With LDA, we obtain for a parallel bilayer of MoS2 sliding from AbA BcB to AbA CaC stacking (at -4% biaxial strain, sites lettered from the bottom, anions in capitals) (remark: the same calculation in r2SCAN+rVV10 missed its lab check) a Frenkel–Kontorova width of a shear-type domain wall of 4.22 nm.
With ωB97X-D3(BJ), we obtain for gaseous ZrF4(PH3)⁻ (doublet, anion of: tetrafluoro(phosphine)zirconium) a Hirshfeld spin population of the coordinated phosphine of 0.42.
Calculations on a C_i center in cubic zinc telluride (atoms exchanged with reservoirs of the pure elements) with HSE06 (remark: a lower state may be missing; not checked against measurements) yield a formation energy (EF = Eg/2) of 5.74 eV, a ground-state defect charge for EF − EV = Eg/2 of 0.00 e, a ΔEf(q = +1) with the Fermi energy at the VBM of 4.98 eV, a ΔEf(q = 0) with the Fermi energy at the VBM of 5.74 eV, a ΔEf(q = -1) with the Fermi energy at the VBM of 6.94 eV and a ΔEf(q = -2) with the Fermi energy at the VBM of 8.99 eV.
With r²SCAN+rVV10//rev-vdW-DF2, we obtain for CF2C(O)CC(CF3)O* → CF3C(O)CC(CF)O* + F* on the Al-terminated θ-CuAl2(001) surface (remark: the same calculation in rev-vdW-DF2 missed its lab check; the surface itself rearranges) an activation energy (Ea) relative to the adsorbed reactant state of 0.27 eV.
With r2SCAN, we obtain for Cl→Ni substitution (Cl in place of Ni) at the Σ3 (112)[1-10] symmetric tilt GB in CsCl-structure NiAl (energetically preferred site, 0.80 nm² of boundary area per solute atom) a nearest Ni neighbour distance from the Cl solute of 2.20 Å, a nearest Al neighbour distance from the Cl solute of 2.44 Å and a Voronoi volume of the Cl solute of 13.7 Å³.
Calculations on the reaction SiH4(g) + Cl* → H* + SiH3Cl(g) (exchange with a surface group; the two bonds swap partners) at a surface Si atom that is rebonded to a step on Cl-covered Si(001)-2×1 with rebonded SB steps (4.73 nm² cell) with ωB97M-V//r²SCAN+rVV10 with a CCSD(T) cluster correction (remark: not checked against measurements) yield an adsorption energy before reaction (negative if bound) of -0.33 eV, an energy of the separated products relative to the separated reactants of -0.05 eV, a product-complex energy relative to the separated reactants (products adsorbed, not yet desorbed) of -0.24 eV and an energy of desorption of the gaseous product of 0.19 eV.
With RPBE//rev-vdW-DF2, we obtain for the decomposition of Mo(CO)6(g) into Mo(s) and 6 CO(g) (remark: this method missed its lab check, putting depositions too far uphill) an electronic contribution to the reaction energy of 4.55 eV, a reaction free energy at 200 °C with each gas at 1 bar of 0.79 eV, a reaction free energy at 300 °C with each gas at 1 bar of 0.07 eV and a reaction free energy at 400 °C with each gas at 1 bar of -0.63 eV.
Calculations on HfCl4 adsorbed on a full inhibitor layer of ethanol (bound by EtOH + OH* → C2H5O* + H2O; 4.5 per nm²), less one molecule per cell, on hydroxylated m-ZrO2(-111) with 4.5 bridging OH/nm² (1.33 nm² periodic slab model) with transition-state theory on rev-vdW-DF2//r²SCAN+rVV10 (remark: not checked against measurements; with estimated vibrations) yield a kB T² d ln k_des/dT for molecular desorption at 250 °C of 2.24 eV, a log10 of the molecular desorption rate constant in s⁻¹ at 150 °C of -9.4, a log10 of the molecular desorption rate constant in s⁻¹ at 250 °C of -4.3 and a log10 of the molecular desorption rate constant in s⁻¹ at 350 °C of -0.9.
With vdW-DF2, we obtain for Zr(NEtMe)4 adsorbed on TiN(111), with a full layer of NH in the places of the next N (adsorbed without dissociation, 0.68/nm²) (remark: not checked against measurements; an idealized termination) an Ead (negative values indicate attraction to the surface) of -0.87 eV.
With LDA, we obtain for a 5-layer stack of WS2 in AbA CaC AbA BcB CbC stacking (sites lettered from the bottom, anions in capitals) (remark: not checked against measurements) an average electrostatic potential at the atoms of layer 2 relative to those of layer 1 (layers numbered from the bottom) of 90.5 mV, an average electrostatic potential at the atoms of layer 3 relative to those of layer 2 (layers numbered from the bottom) of -78.2 mV, an average electrostatic potential at the atoms of layer 4 relative to those of layer 3 (layers numbered from the bottom) of -79.0 mV and an average electrostatic potential at the atoms of layer 5 relative to those of layer 4 (layers numbered from the bottom) of -13.0 mV.
Calculations on O-adsorbed γ-TiAl(110), Al-terminated (periodic surface cell of 1.37 square nanometres) with rev-vdW-DF2 (remark: not checked against measurements) yield an E_form per adsorbate (mean, 0.7 nm⁻², O2(g) reference) of -4.49 eV.
Calculations on the reaction O-H* + Ru(dmpd)2 → O-Ru(dmpd)* + Hdmpd (Ru(dmpd)2 = bis(2,4-dimethylpentadienyl)ruthenium) on a-SiO2 (4.1 OH/nm²) (1.45 nm² periodic slab model) with r²SCAN+rVV10 (remark: one patch of a glass that a learned potential made; the slab has a lower form) yield a bond distance of the new Ru-O bond in the final state of 1.93 Å.